With r2SCAN, harmonic, we obtain for orthorhombic ScHf2Sn (Cmcm, #63) (element: Sc) a root-mean-square displacement of Sc along one axis at 298 K by r2SCAN of 0.088 Å.